Computed values

Q: What does r2SCAN+rVV10 give for tetragonal CsAu<sub>3</sub>Ga<sub>4</sub>(001) (P4/mmm, #123)?
A: The E<sub>surf</sub> is 0.4 J/m^2.

Task: estimate the isotropic Eliashberg theory in r2SCAN result for LaBi2 (C2/m).
Answer: superconducting critical temperature T<sub>c</sub> (isotropic Migdal–Eliashberg, r2SCAN) 0.3 K

Task: estimate the DFT-r2SCAN result for tetragonal CaMg<sub>2</sub> (I4/mmm, #139).
Answer: net spin moment 0.0 μB per atom

Task: estimate the G0W0 from r2SCAN (with r2SCAN's spin-orbit coupling added) result for monoclinic TiSn<sub>3</sub>O<sub>8</sub> (Pc, #7).
Answer: theoretical direct bandgap E<sub>g</sub>,dir (G0W0 with SOC) 3.58 eV and theoretical ΔE<sub>g</sub> (direct minus fundamental, SOC-corrected G0W0) 0.00 eV